Task: estimate the r2SCAN+D3(BJ) result for an O$_{\mathrm{i}}^{0}$ center in InAl$_5$N$_5$P [P3m1] (48-atom supercell).
Answer: density of states within about 0.4 eV of the Fermi level 0.042 states/eV per atom